Computed values

crystal  space group  functional  remark  formation enthalpy [eV per atom]
CsRb3KNaAs2  P3m1, No. 156  MS1  doubtful: it includes the strain energy of another functional's geometry  -0.3
InAlO3  R3c, No. 161  SevenNet-l3i5 (machine-learned potential)  -  -2.2
Pt3Ni4  R-3m, No. 166  r2SCAN  -  0.0
MgY3Ir3Zn2  Amm2, No. 38  SG4  doubtful: it includes the strain energy of another functional's geometry  -0.6